First-principles data

r2SCAN gives SrCaAuBi (F-43m) (remark: without LO-TO splitting) a highest optical phonon frequency at Γ of 144 1/cm.